SnNb6Sb in Pm-3
functional: r2SCAN meta-GGA
work of adhesion to MgO(001) (r2SCAN): 1.20 J/m²
r2SCAN ratio of work of adhesion on MgO(001) to work of cohesion: 0.29

B2 GaRh
functional: r2SCAN meta-GGA
work of adhesion to MgO(001) (r2SCAN): 0.74 J/m²
interface energy with MgO(001) (r2SCAN): 1.90 J/m²
r2SCAN ratio of work of adhesion on MgO(001) to work of cohesion: 0.24